Crystal, System, Functional, Remark, Log10 of the rate constant of the reaction from the adsorbed state in s⁻¹ (250 °C)
a-SiO2 (4.1 OH/nm²), "reaction Mo(CO)6 → Mo(CO)5* + CO at a full inhibitor layer of HCOOH (bound by HCOOH + OH* → CHO2* + H2O; 4.1 per nm²), less one molecule per cell,, cell footprint 1.45 nm², gas pressure set to 10 Pa", transition-state theory on HSE06-D3(BJ)//r2SCAN+rVV10, not checked against measurements; one patch of a glass that a learned potential made; the slab has a lower form; with estimated vibrations, -4.2